Computed values

Calculations on LiNbO3-type ZnGeO3 in R3c with MVS yield a calculated smallest direct gap of 2.918 eV.
Calculations on TlKCl2 in R-3m with r²SCAN yield a calculated smallest direct gap of 4.143 eV.